DFT results

Q: What does r2SCAN+rVV10 on r2SCAN geometries give for cleavage along a (111) plane decorated with Cu interstitials in silicon [Fd-3m] (Γ_Cu = 1.95 nm⁻² (1 per 4 primitive 2D cells), cell charge q = 0, cleaved between atomic planes spaced by 2.36 Å) (remark: not checked against measurements; may depend on the slab's thickness; less certain, as the guest may lift the face's reconstruction)?
A: The E_seg per Cu atom (bulk → relaxed cleavage surface, negative values weaken cohesion) is -1.44 eV and the relative change in relaxed cleavage energy compared with the pristine crystal is -13.6 %.

Task: estimate the r2SCAN with half a core hole result for an O atom (neighbours Zn at 1.90 Å (which has 4 O), Zn at 1.95 Å (4 O), Zn at 2.01 Å (4 O), In at 2.16 Å (5 O)) in a-InZnO (In:Zn = 1:3) (defect-free, melt-quenched sample 7, broadened by 1 eV, energy scale aligned to the experimental peak of ZnO) (remark: not checked against measurements; a learned potential made the glass).
Answer: oxygen K-edge photoabsorption cross section at peak 1 of 2 1.27 Mb and cross section at the 2nd of 2 maxima in the O K-edge NEXAFS 0.56 Mb